Simulation summary

- Br2 Eu2 H4 Zn1 (C2): r2SCAN+U, with Eu²⁺ and U = 5 eV band gap with the 4f electrons by r2SCAN+U 2.69 eV
- Eu2RhPd (Fm-3m): r2SCAN+U, with Eu²⁺ and U = 5 eV band gap with the 4f electrons by r2SCAN+U 0.00 eV
- Eu1 O3 Se1 (Pmn21): r2SCAN+U, with Eu²⁺ and U = 5 eV band gap with the 4f electrons by r2SCAN+U 2.53 eV
- Pb3Eu2Te5 (I4/mmm): r2SCAN+U, with Eu²⁺ and U = 5 eV band gap with the 4f electrons by r2SCAN+U 1.27 eV
- Ba1 Eu1 F6 Li2 (Fm-3m): r2SCAN+U, with Eu²⁺ and U = 5 eV band gap with the 4f electrons by r2SCAN+U 4.00 eV
- EuOBr (P4/nmm), U: 5, valence: 3: r2SCAN+U, with Eu³⁺ and U = 5 eV band gap with the 4f electrons by r2SCAN+U 1.47 eV
- B2 Eu1 O6 Zr1 (R-3): r2SCAN+U, with Eu²⁺ and U = 5 eV band gap with the 4f electrons by r2SCAN+U 2.72 eV
- Er1 Na1 O2 (C2/c), U: 5, valence: 3: r2SCAN+U, with Er³⁺ and U = 5 eV band gap with the 4f electrons by r2SCAN+U 4.72 eV
- BaEuAl4O8 (P-31m): r2SCAN+U, with Eu²⁺ and U = 5 eV band gap with the 4f electrons by r2SCAN+U 2.46 eV